Calculations on S at the Σ13 (431)[-111] symmetric tilt grain boundary in bcc Mo (one solute atom per 1.01 nm²) with DFT (r2SCAN) (remark: only its sign was checked against measurements) yield a change in Griffith work of interfacial separation per solute atom (Rice-Wang, negative if embrittling), solute kept at the site where cleavage finds it of -2.46 eV and an areal change in separation energy caused by the solute, with no solute rearrangement to other sites on the fracture surface of -0.39 J/m². With DFT (PBEsol), we obtain for fcc Cu Σ3(112)[1-10] symmetrical tilt grain boundary with Zn solute (one impurity atom per 0.63 nm²) (remark: only its sign in r2SCAN was checked against measurements) a change in Griffith work of interfacial separation per solute atom (Rice-Wang, negative if embrittling), solute kept at the site where cleavage finds it of -0.19 eV.